{"formula": "Zn7S5SeTe", "sg": "R3m", "case": "neutral Zn vacancy (site 1 of 7), 42-atom cell, from the pure elements", "xc": "LDA", "remark": "doubtful: it includes the strain energy of another functional's geometry", "E_form [eV]": 3.28}
{"formula": "Sc5As3", "sg": "P63/mcm", "case": "neutral As interstitial, 32-atom cell, As-rich", "xc": "r²SCAN+SOC", "E_form [eV]": -1.53}
{"formula": "Sr3SSe2", "sg": "Immm", "case": "neutral Se vacancy, 30-atom cell, from the pure elements", "xc": "PET-OMat-S (machine-learned potential)", "E_form [eV]": 4.59}
{"formula": "Sc-V-Fe compound ScVFe₄", "sg": "F4̄3m", "case": "neutral C interstitial defect (Cᵢ), 24-atom cell, chemical potentials of the pure elements", "xc": "SevenNet-l3i5 (machine-learned potential)", "E_form [eV]": 0.18}